DFT results

When a (100)-oriented surface of Fe-Pt compound Fe₈Pt in I4/mmm, #139 (12.8 Å slab) is calculated with PBEsol, the surface energy is 2.8 J/m2. We ran HSE06 on the Ca_Ta defect in Ta₄N₅ (tantalum nitride) in I4/m, #87 (6.25% Ca substitution) (remark: doubtful: the cell isn't fully relaxed) and found that its density of states within about 0.4 eV of the Fermi level is 0.118 states/eV per atom. When the neutral Ge_Si defect (site 1 of 6) in Sn₃GeSi₆ in Cm, #8 (30-atom supercell) is calculated with LDA, the calculated gap between filled and empty levels is 0.000 eV. When the neutral V_As defect (site 4 of 4) in Al₂PAs in R3m, #160 (48-atom supercell) is calculated with r²SCAN, the mean outward shift of the defect site's first shell of neighbours is -0.262 Å and the largest shift of a host atom is 0.322 Å. When the (001) surface of NbPtAu in Cmcm (9.2 Å film) is calculated with MS1, the density of states within about 0.2 eV of the Fermi level is 0.808 states/eV per atom. We ran HSE06+D3 on a two-dimensional crystal of In₂TeS in R3m, #160 (thickness of 2 layers) and found that its calculated band gap is 1.3 eV. When S substituting for Br in K3F2Br in Immm (1 in 5) is calculated with r²SCAN, the net spin moment of the cell is 1 μB and the largest spin moment on one atom is 0.861 μB. We ran r²SCAN on Fr2ScAgCl6 in Fm-3m and found that its hole mass (harmonic mean over directions) is 0.973 m_e, its shear modulus (Hill average) is 11.47 GPa, its Young's modulus (Hill average) is 30.55 GPa, its elastic constant C11 is 43.38 GPa, its elastic constant C12 is 23.82 GPa and its elastic constant C44 is 12.75 GPa. When the neutral V_Rh defect in Zr-Rh-Sn compound Zr₆RhSn in Pm3̄, #200 (32 atoms per supercell, pure elements as reference) is calculated with PET-OMat-S (machine-learned potential), the defect formation energy is 3.3 eV. We ran r²SCAN on a (100)-oriented surface of Co-Cu compound Co₃Cu₄ in I4mm, #107 (5.0 Å slab) and found that its net moment is 0.8 μB/atom. We ran SOGGA on the V-Cr compound VCr₃ in Cmcm, #63 (remark: doubtful: it includes the strain energy of another functional's geometry) and found that its energy of formation is -0.1 eV/atom. When the Pd_Cu defect (site 2 of 2) in Cu-Al compound Cu₃Al in I4/mmm, #139 (6.67% Pd substitution) is calculated with HSE03, the density of states within about 0.4 eV of the Fermi level is 0.254 states/eV per atom.